Q: What does PBEsol give for ZnHgBeS₃ (P3m1) (remark: without LO-TO splitting)?
A: The ω_max(Γ) is 589 cm-1.

Q: What does HSE06 give for AgNi₂V (P4/mmm) (remark: without LO-TO splitting)?
A: The ω_max(Γ) is 302 cm-1.

Task: estimate the r²SCAN+SOC result for AgLaSi (I4₁md) (+2.4% biaxial strain in the (001) plane).
Answer: density of states within about 0.2 eV of the Fermi energy 0.667 states/eV per atom, E_strained − E_unstrained 9.832 meV/atom and average in-plane stress (σ_xx + σ_yy)/2 (tensile > 0) 2.686 GPa

Q: What does PBEsol give for ZnAuHf₄N₂ (P6̄m2) (remark: without LO-TO splitting)?
A: The ω_max(Γ) is 537 cm-1.

Q: What does r2SCAN give for PtRh2 (Cmcm)?
A: The ρ(300 K) is 17.6 μΩ·cm.

Q: What does MACE-MPA-0 (machine-learned potential) give for Sr₂La₂S₃OCl₂ (Pm)?
A: The formation enthalpy is -2.36 eV/atom.

Task: estimate the PBEsol result for LaBa₂AsO₆ (C2/m) (remark: doubtful).
Answer: directional harmonic mean hole mass ⟨1/m_h*⟩⁻¹ 1.664 m₀

Task: estimate the r2SCAN result for Ni₃Pt₂ (R3̄m).
Answer: wavenumber of the lowest-lying optical phonon at the Brillouin zone centre (negative if imaginary) 57.35 cm-1